DFT results

NiGa2GeO6 [C2/c] (at 300 K) was studied in r²SCAN+U, where its cubic forces at classical thermal displacements percent of harmonic equals 14, its four phonon percent of heat carrying phonons scattering equals 3 and its tunnelling percent of conductivity equals 2.

Within r2SCAN, Sn2BeMgP4 [I-4] (at a temperature of 300 K) is found to have a cubic forces at classical thermal displacements percent of harmonic of 17, a four phonon percent of heat carrying phonons scattering of 6 and a tunnelling percent of conductivity of 0.00.

Within r²SCAN+rVV10, ErCsS2 [R-3m] (at a temperature of 300 K) is found to have a cubic forces at classical thermal displacements percent of harmonic of 20, a four phonon percent of heat carrying phonons scattering of 13 and a tunnelling percent of conductivity of 1.

Within r²SCAN+rVV10, ordered InAs0.5P0.5 [I-42d] (at a temperature of 300 K) is found to have a cubic forces at classical thermal displacements percent of harmonic of 18, a four phonon percent of heat carrying phonons scattering of 35 and a tunnelling percent of conductivity of 1.

Within r2SCAN, HfGd2O5 [Cmcm] (at a temperature of 300 K) is found to have a cubic forces at classical thermal displacements percent of harmonic of 14, a four phonon percent of heat carrying phonons scattering of 6 and a tunnelling percent of conductivity of 4.

Pt2In2O7 [Fd-3m] (at 300 K) was studied in r2SCAN, where its cubic forces at classical thermal displacements percent of harmonic equals 11, its four phonon percent of heat carrying phonons scattering equals 7 and its tunnelling percent of conductivity equals 3.

Within r2SCAN, TiAuAl [F-43m] (at 300 K) is found to have a cubic forces at classical thermal displacements percent of harmonic of 15, a four phonon percent of heat carrying phonons scattering of 4 and a tunnelling percent of conductivity of 1.

AgKRbF6 [Cm] (at a temperature of 300 K) was studied in r2SCAN, where its cubic forces at classical thermal displacements percent of harmonic equals 23, its four phonon percent of heat carrying phonons scattering equals 19 and its tunnelling percent of conductivity equals 21.

molybdenum mononitride (MoN) [P6_3/mmc] (at a temperature of 300 K) was studied in r2SCAN, where its cubic forces at classical thermal displacements percent of harmonic equals 14, its four phonon percent of heat carrying phonons scattering equals 11 and its tunnelling percent of conductivity equals 1.

Co2ZnF6 [P-31m] (at a temperature of 300 K) was studied in r²SCAN+U, where its cubic forces at classical thermal displacements percent of harmonic equals 22, its four phonon percent of heat carrying phonons scattering equals 7 and its tunnelling percent of conductivity equals 7.

Li4Sr3Si2N6 [C2/m] (at 300 K) was studied in r2SCAN, where its cubic forces at classical thermal displacements percent of harmonic equals 16, its four phonon percent of heat carrying phonons scattering equals 10 and its tunnelling percent of conductivity equals 13.

AgKTe [P6_3/mmc] (at a temperature of 300 K) was studied in r²SCAN+rVV10, where its cubic forces at classical thermal displacements percent of harmonic equals 28, its four phonon percent of heat carrying phonons scattering equals 18 and its tunnelling percent of conductivity equals 5.